orthorhombic VNbO4 (space group Pmma) was studied in PBEsol+DMFT, where its calculated bandgap equals 0.94 eV.

tetragonal PtIn4 (space group P4/nbm) was studied in GGA-PBEsol, where its formation energy from the elements equals -0.25 eV atom⁻¹.